First-principles data

| Formula | Space group | Method | Formation enthalpy [eV/atom] |
|---|---|---|---|
| YAgCuPb | F-43m | WC | -0.21 |
| FePdAs | P4/nmm | r²SCAN-L | -0.17 |